Computed values

fcc Ti was studied in PBE, where its volumetric mass density equals 4.585 g/cm^3, its average nearest-neighbour interatomic distance equals 2.905 Å, its unit-cell edge length a equals 4.109 Å and its average nearest-neighbor distance at the 12-coordinate Ti site equals 2.905 Å. In the lab, Ti (P63/mmc) shows a density of 4.5 g/cm³ (wire). In the lab, Ti (fcc, Fm-3m) shows a = 4.02 Å (film, nanostructure, nanocrystalline, initial growth stage, ion-beam sputtered).